1. rock-salt ScAs, +1.2% biaxial strain in the (001) plane: MACE-MPA-0 (machine-learned potential) (remark: without LO-TO splitting) highest Γ-point phonon frequency 226 1/cm
2. NaLi₃Cl₄ (space group Pm3̄m, cubic): DFT (r2SCAN) excess enthalpy over a mechanical mixture of Fm3̄m NaCl and Fm3̄m LiCl 30.42 meV/atom
3. cubic ZnS: PET-OMAD-S (machine-learned potential) Voigt–Reuss–Hill shear modulus 33.46 GPa, Young's modulus E in the Hill approximation 87.48 GPa, c11 102.5 GPa, c12 62.29 GPa, c44 47.07 GPa, Poisson's ratio (Hill) 0.307; vs experiment: shear modulus 32.3 GPa (sphalerite), Young's modulus 74.5 GPa (zinc blende), C11 101 GPa (zincblende), C12 65.1 GPa (cubic, single crystal, 193 K), C44 45 GPa (zincblende, 298 K), Poisson's ratio 0.32 (polycrystal, 293 K, multispectral grade)
4. cubic K₃Sb: DFT (PBEsol) (remark: doubtful) mean nearest-neighbour distance 3.610 angstrom, lattice parameter a 8.338 angstrom, ⟨d_NN⟩ (K site, 8-fold coordination) 3.610 angstrom; vs experiment: a = 8.493 Å (cubic, BiF3 type)